r²SCAN run on triclinic NaLa2TaS4O2 (space group P1) (remark: doubtful: the cell and its end members may not have kept one structure) finished: energy of mixing from NaLa2TaO6 and NaLa2TaS6 in the R3 structure = -57.70 meV/atom